At the DFT (LDA) level, the (001) facet of NaCrF6 (space group #225) (12.2 Å slab) (remark: doubtful) shows a workfunction of 7.57 eV.
At the hybrid DFT (HSE06) level, the point defect Na_Si in L12 trinickel silicide (substituted fraction x = 1/8) (remark: doubtful) shows a total spin magnetic moment of the cell of 5.863 μB.
According to MACE-MPA-0 (machine-learned potential), the point defect V_Ta^0 (site 2 of 7) in Ta7NbN4 (space group #156) (48-atom supercell, elemental reference states) has a formation energy E_f of 2.75 eV.
According to r²SCAN+D3(BJ)+SOC, TiPt2Ga (space group Pmmn) has a DOS near EF (about ±0.4 eV) of 0.527 states/eV per atom.
According to vdW-DF3-opt1, the (11-20) surface of Pd3Ge4 (space group R-3m) (9.8 Å film) (remark: doubtful: it includes the strain energy of another functional's geometry) has a surface energy of 1.09 J/m2.
According to r²SCAN+D4, the point defect Au_Zn (site 3 of 5) in Be5Zn5S8Te2 (space group #8) (substituted fraction x = 1/10) (remark: doubtful) has a total spin magnetic moment of the cell of 0.289 μB and a largest on-site spin moment of 0.046 μB.
According to PBE0, Na substituting for Sr in RaSrBr4 (space group R-3m) (1 in 4) has a calculated max. energy gap near EF of 4.803 eV, a total spin magnetic moment of the cell of 1 μB and a largest on-site spin moment of 0.085 μB.
According to DFT-PBEsol, the (001) facet of cerium monoantimonide (space group #225) (9.4 Å slab) has a DOS near EF (about ±0.2 eV) of 4.630 states/eV per atom, an electron spin polarization in an energy window around EF of 90.49 % and a largest on-site spin moment of 0.797 μB.
According to DFT-PBEsol, Cs3RbCd2Sn2Te8 (space group #16) has a conduction-band effective mass of 0.34 m_e.
According to PET-MAD-S 1.6 (machine-learned potential), Re substituting for Ti (11-fold site) in Ti (space group P6/mmm) (1 in 36) has a substitution energy of -0.46 eV.
According to DFT-PBEsol, the point defect V_Zr^0 (site 2 of 3) in ZrTaC2 (space group #156) (36-atom supercell) has a DOS near EF (about ±0.4 eV) of 0.295 states/eV per atom.
At the DFT (r2SCAN) level, the point defect Ga_Al (5-fold site) in Ba2In5Al3 (space group #21) (substituted fraction x = 1/9) shows a substitution energy of -0.27 eV.
According to DFT (r2SCAN), Ir6Zn3Al2Ga (space group #65) has a transverse acoustic velocity vT in polycrystalline form of 2.794 km/s and a Debye temperature ΘD from the average sound velocity of 389.8 K.
At the DFT (LDA) level, CsRbIn2O2 (space group #1) shows an atomic volume of 24.4 Å³/atom.
According to HSEsol, the (10-10) facet of Sc3GaO (space group #194) (10.5 Å slab) has a workfunction of 3.99 eV.
According to DFT (r2SCAN), the point defect Re_Mo in Ta3W3Mo (space group #160) (substituted fraction x = 1/4) has a substitution energy of -0.54 eV.
At the HSE06+D3 level, a free-standing 2D crystal of AlSCl (space group #156) (2-layer stack) (remark: doubtful) shows an ionization energy of 8.79 eV.
According to hybrid DFT (HSE06), the (110) facet of Mg3Zn2Sn (space group #123) (4.7 Å slab) (remark: doubtful) has a workfunction of 3.79 eV.
At the HSEsol level, GaAl4P2Sb3 (space group #44) shows a calculated max. energy gap near EF of 1.316 eV and a calculated E_LUMO − E_HOMO of 1.316 eV.
According to r²SCAN+rVV10, a free-standing 2D crystal of Cu2CrS4 (space group #121) (2-layer stack) has an ionization energy of 5.60 eV.
At the hybrid DFT (HSE06) level, the (10-11) facet of Ta6Ru7 (space group #166) (8.7 Å slab) shows a DOS near EF (about ±0.2 eV) of 0.563 states/eV per atom.
According to hybrid DFT (HSE06), a neutral Mg-on-Rh antisite in CaMg8Rh4 (space group C2/m) (26-atom cell, from the pure elements) (remark: doubtful: it includes the strain energy of another functional's geometry) has a formation energy E_f of 1.32 eV.
According to AM05, Ruddlesden-Popper Sr3Fe2O6 (remark: not the ground state) has a magnetic moment per atom of 0.77 μ_B/atom.
At the SOGGA level, Co9PdB4P2 (space group C2/m) (far pair) (remark: doubtful: it includes the strain energy of another functional's geometry) shows a pair binding energy (negative = bound) of -0.263 eV.
At the HSE06+D3 level, a sheet of In4Se3S (space group P2/m) (1 layer) shows a mean nearest-neighbour (NN) spacing of 2.595 Å, a geometric thickness (center to center of the outermost atoms) of 5.349 Å, an a of 3.984 Å and a lattice parameter b of 6.898 Å.
At the HISS level, PbCd7S8 (space group #38) shows a calculated max. energy gap near EF of 1.704 eV and a calculated E_LUMO − E_HOMO of 1.704 eV.
At the r²SCAN+D3(BJ) level, Hf2PtS2Te3Se (space group #8) shows an atomic volume of 26.8 Å³/atom.
According to rVV10, ZrBrCl (space group #160) has a calculated bandgap energy of 0.71 eV.
At the BLYP level, the (010) surface of Cd4S3Te (space group Cm) (10.6 Å film) (remark: doubtful: it includes the strain energy of another functional's geometry) shows a surface energy of 0.17 J/m2.
At the DFT-PBEsol level, the point defect Cu_Pt in Hf6PtSn (space group #200) (substituted fraction x = 1/4) shows a substitution energy of 2.38 eV.
At the hybrid DFT (HSE06) level, the (10-10) facet of TiMo2 (space group #164) (7.6 Å slab) shows a calculated bandgap energy of 0.00 eV.
At the SCAN+rVV10 level, 4Hb-TaSe2 (space group P63/mmc) shows a DOS near EF (about ±0.4 eV) of 0.522 states/eV per atom.